First-principles data

Q: What does DFT-r2SCAN give for near-interfacial V_O in an amorphous HfO2/In2O3 bilayer, both layers amorphous (3.0 Å into the amorphous HfO2 from interface 2, at a site bonded to 3 Hf) (remark: one site in one model; shallow levels aren't counted; a lower structure may be missing)?
A: The lowest-formation-energy charge state across the whole amorphous In2O3 band gap is 2 e.